DFT results

| crystal | space group | system | functional | density of states within about 0.2 eV of the Fermi energy [states/eV per atom] |
|---|---|---|---|---|
| ZrPd<sub>2</sub>Si<sub>2</sub>(010) surface | Cmc2<sub>1</sub> | 11.2 Å thick layer | HSE12s | 0.378 |